Simulation summary

According to HSE06, CsSbCl4 [C2/m] has a calculated band gap of 4.39 eV. According to r²SCAN+rVV10 shifted to the HSE06 gap, FrLuHgS₃ [Cmcm, #63] has an E_onset (direct absorption, α = 1/μm) of 3.01 eV, a calculated absorption onset energy minus bandgap of 0.10 eV, an E_onset (direct absorption, α = 10/μm) of 3.94 eV, a direct optical absorption coefficient α at λ = 589 nm of 0.00 per μm and an ideal PCE at 0.5 μm absorber thickness (direct transitions only) of 4.6 %. According to r²SCAN+U, β-Cu₃Fe₄V₆O₂₄ has a number of 3d electrons per copper atom in filled states of 9.1, an occupied Cu 3d band centre relative to the VBM of -3.29 eV, a number of 3d electrons per iron atom in filled states of 5.6, an occupied Fe 3d band centre relative to the VBM of -5.74 eV, a number of 3d electrons per vanadium atom in filled states of 2.9 and an occupied V 3d band centre relative to the VBM of -3.36 eV. According to r²SCAN+rVV10, ZnAu2(CN)8·8H2O [P-1] has a ⟨q_Bader⟩(Zn) of 1.45 e, a ⟨q_Bader⟩(Au) of 0.87 e, a ⟨q_Bader⟩(C) of 0.93 e, a ⟨q_Bader⟩(O) of -1.26 e, a ⟨q_Bader⟩(N) of -1.35 e and a ⟨q_Bader⟩(H) of 0.64 e.